HISS predicts that H_i point defect near the interface of a-HfO2 on a-InGaZnO4 (5.8 Å into the amorphous InGaZnO4 from interface 1, bonded to 1 O at charge +1, bonded to 1 Ga + 1 In + 1 Zn at charge -1) (remark: one site in one model; one charge is only metastable; the glass itself may hold the carrier; the same calculation in HSE06 missed its lab check) has a trap energy ET − EV for the +1/-1 transition, with respect to the a-InGaZnO4 valence band of 4.02 eV.

HISS gives N-for-O substitution with extra H near the interface of a-SiO2 capping a-InGaZnO4 (model 2) (distance from interface 1 into the amorphous InGaZnO4: 1.5 Å) (remark: one site in one model; a metastable level in HSE06; the passivant doesn't stay bonded at the defect; a nearby site is lower; a lower state of another sort isn't counted; includes a wider rearrangement of the stack; an unsure charge correction; its depth differs with its charge; the same calculation in HSE06 missed its lab check) a trap energy ET − EV for the +4/+3 transition, with respect to the a-InGaZnO4 valence band of 1.95 eV.

HISS predicts that an O vacancy with 2 neighboring O replaced by 2 N, near the a-Al2O3/a-InGaZnO4 interface (distance from interface 1 into the amorphous InGaZnO4: 2.4 Å) (remark: one site in one model; one charge is only metastable; the glass itself may hold the carrier; a nearby site is lower; a lower state of another sort isn't counted; the defect moves or rebonds away from this site; includes a wider rearrangement of the stack; the same calculation in HSE06 missed its lab check) has a trap energy ET − EV for the +2/+1 transition, with respect to the a-InGaZnO4 valence band of 4.08 eV.